Calculated properties

| formula | symmetry | system | functional | remark | result |
|---|---|---|---|---|---|
| TaTi3Si4 | Pmmm | +2% uniaxial strain along [001], other dimensions held | PET-OMat-S (machine-learned potential) | - | energy relative to the unstrained cell 4.899 meV/atom; uniaxial stress, positive in tension 5.151 GPa |
| fct FePt | - | -1.6% biaxial strain in the (001) plane | MEAM (force field) | - | energy relative to the unstrained cell 4.989 meV/atom; mean in-plane stress, positive in tension -3.948 GPa |
| MgCdSSe | Pmm2 | +1% uniaxial strain along [010] | DFT-PBEsol | - | energy relative to the unstrained cell 0.338 meV/atom; uniaxial stress, positive in tension 0.459 GPa |
| monoclinic ordered CoGe0.5Si0.5 | P21 | +1.5% uniaxial strain along [100] | DFT-PBEsol | - | energy relative to the unstrained cell 1.858 meV/atom; uniaxial stress, positive in tension 3.519 GPa |
| trigonal WMo3SeTe7 | P3m1 | -3% uniaxial strain along [11-20] | rev-vdW-DF2 | doubtful | energy relative to the unstrained cell 9.705 meV/atom |
| monoclinic ZrO2 | P21/c | +2.4% uniaxial strain along [100], other dimensions held | DFT-PBEsol | - | energy relative to the unstrained cell 6.011 meV/atom; uniaxial stress, positive in tension 7.420 GPa |
| orthorhombic Ta2O5 | Cmmm | -1% uniaxial strain along [010] | DFT (LDA) | - | energy relative to the unstrained cell 1.265 meV/atom; uniaxial stress, positive in tension -2.878 GPa |
| MnP-type NiSi | Pnma | -2% biaxial strain in the (001) plane | GFN1-xTB (tight binding) | doubtful: it relaxed to a cell whose proportions differ from the given one's by over 8% | energy relative to the unstrained cell 5.050 meV/atom; mean in-plane stress, positive in tension -2.782 GPa |
| cubic Na3OI | Pm-3m | +2.4% biaxial strain in the (001) plane, other dimensions held | DFT (LDA) | - | energy relative to the unstrained cell 5.984 meV/atom; mean in-plane stress, positive in tension 1.943 GPa |
| SnPt4Se10 | - | 2D slab, +2% biaxial strain in its plane | DFT-PBE | - | energy relative to the unstrained cell 8.978 meV/atom; mean in-plane stress, positive in tension 1.682 N/m |
| trigonal InGa7Se7S | P3m1 | +2% uniaxial strain along [11-20], other dimensions held | SevenNet-0+D3(BJ) (machine-learned potential) | - | energy relative to the unstrained cell 2.435 meV/atom; uniaxial stress, positive in tension 1.515 GPa |
| monoclinic Ge2Sb2Te5 | Cm | +2.4% uniaxial strain along [001] | PET-OMat-S (machine-learned potential) | - | energy relative to the unstrained cell 2.636 meV/atom; uniaxial stress, positive in tension 1.010 GPa |
| cubic ordered Al0.75Ga0.25Bi | P-43m | -0.5% biaxial strain in the (001) plane | DFT-PBE | - | energy relative to the unstrained cell 0.262 meV/atom; mean in-plane stress, positive in tension -0.275 GPa |
| trigonal MgCd2ZnS4 | P3m1 | -1.2% uniaxial strain along [11-20] | DFT-PBEsol | - | energy relative to the unstrained cell 0.648 meV/atom; uniaxial stress, positive in tension -0.679 GPa |
| hexagonal WMoS2Te2 | P-6m2 | -0.5% uniaxial strain along [0001] | PET-OMAD-S+D3(BJ) (machine-learned potential) | - | energy relative to the unstrained cell 0.148 meV/atom; uniaxial stress, positive in tension -0.527 GPa |
| hexagonal ordered InSe0.5S0.5 | P-6m2 | +1.5% biaxial strain in the (0001) plane, other dimensions held | PBE+D3(BJ) | - | energy relative to the unstrained cell 3.313 meV/atom; mean in-plane stress, positive in tension 1.262 GPa |
| Mg5Zn2O7 | C2/m | +4.5% uniaxial strain along [010], other dimensions held | MACE-MPA-0+D3(BJ) (machine-learned potential) | - | energy relative to the unstrained cell 14.14 meV/atom; uniaxial stress, positive in tension 9.655 GPa |
| LiAg3Ir2O6 | C2/m | -3% uniaxial strain along [010], other dimensions held | MACE-MPA-0 (machine-learned potential) | - | energy relative to the unstrained cell 4.503 meV/atom; uniaxial stress, positive in tension -3.705 GPa |
| 2H-SiC | P63mc | +1% biaxial strain in the (0001) plane | GFN1-xTB (tight binding) | - | energy relative to the unstrained cell 3.396 meV/atom; mean in-plane stress, positive in tension 4.727 GPa |
| tetragonal Ruddlesden-Popper Sr3Hf2O7 | I4/mmm | -2.4% uniaxial strain along [110] | CHGNet 0.3.0 (machine-learned potential) | - | energy relative to the unstrained cell 3.731 meV/atom; uniaxial stress, positive in tension -3.498 GPa |
| monoclinic CdHg2Te3 | C2 | +3% uniaxial strain along [100] | DFT (r2SCAN) | - | energy relative to the unstrained cell 2.665 meV/atom; uniaxial stress, positive in tension 0.883 GPa |
| tetragonal ordered Hg0.5Zn0.5Te | P-4m2 | -1.5% uniaxial strain along [001] | PET-OMat-S (machine-learned potential) | - | energy relative to the unstrained cell 0.585 meV/atom; uniaxial stress, positive in tension -0.384 GPa |
| orthorhombic CrVO4 | Cmmm | -3% uniaxial strain along [001] | SevenNet-l3i5 (machine-learned potential) | - | energy relative to the unstrained cell 7.895 meV/atom; uniaxial stress, positive in tension -8.469 GPa |
| monoclinic Bi3V3N8 | Pm | -2.4% uniaxial strain along [100], other dimensions held | DFT-PBE | - | energy relative to the unstrained cell 2.627 meV/atom; uniaxial stress, positive in tension -2.080 GPa |
| tetragonal LaYAl2O6 | P4/mmm | +3% biaxial strain in the (001) plane | DFT-PBE | - | energy relative to the unstrained cell 21.08 meV/atom; mean in-plane stress, positive in tension 10.11 GPa |
| cubic GaAs | - | -1.5% biaxial strain in the (001) plane | rSCAN | - | energy relative to the unstrained cell 4.199 meV/atom; mean in-plane stress, positive in tension -1.988 GPa |
| cubic CoNi3Si8 | Pm-3m | +1% biaxial strain in the (001) plane | GFN1-xTB (tight binding) | - | energy relative to the unstrained cell 0.622 meV/atom; mean in-plane stress, positive in tension 0.669 GPa |
| alpha-LiAlO2 | - | -0.5% biaxial strain in the (11-20) plane | DFT-PBEsol | - | energy relative to the unstrained cell 0.443 meV/atom; mean in-plane stress, positive in tension -1.761 GPa |
| NaZn2Ge2 | I4/mmm | -1% uniaxial strain along [001] | MACE-MPA-0 (machine-learned potential) | - | energy relative to the unstrained cell 0.347 meV/atom; uniaxial stress, positive in tension -0.560 GPa |
| orthorhombic Ba2TiSnO6 | Pmm2 | -1.6% uniaxial strain along [001] | DFT (r2SCAN) | - | energy relative to the unstrained cell 2.184 meV/atom; uniaxial stress, positive in tension -2.973 GPa |
| orthorhombic InGaAsSb | Pmm2 | -0.75% uniaxial strain along [010] | BLYP | - | energy relative to the unstrained cell 0.384 meV/atom; uniaxial stress, positive in tension -0.514 GPa |
| Sc2Ga2Al3N7 | Cm | -3.6% biaxial strain in the (001) plane | DFT-PBEsol | - | energy relative to the unstrained cell 41.01 meV/atom; mean in-plane stress, positive in tension -20.23 GPa |